Calculated properties

ωB97X-D3(BJ) run on the gas-phase reaction Al(CH3CH(CH3)O)(CH3)2 + SiCl(OSiH3)3 → Al(CH3CH(CH3)O)(CH3)Cl + Si(CH3)(OSiH3)3, second reactant: a molecular model of a chloride; surface modeled: silica finished: d(Al-C) for the reacting bond of reactant 1 = 1.95 Å, Mayer bond order in reactant 1 of the Al–C bond involved in the reaction = 1.08, Hirshfeld stockholder charge of the first reactant's aluminum atom = 0.61 e, length of the reacting Si–Cl bond in the second reactant = 2.06 Å, BO_Mayer(Si–Cl) of the reacting bond in reactant 2 = 1.12, Hirshfeld atomic charge of Si at the reaction center in reactant 2 = 0.57 e
ωB97X-D3(BJ) run on product complex of the gas-phase ligand exchange PtH(CH3)(cod) + AlH3 → PtH2(cod) + AlH2(CH3), singlet; cod: 1,5-cyclooctadiene finished: d(Al–C) for the bond formed by the reaction = 1.96 Å, Mayer bond order of the Al–C bond formed in the reaction = 1.08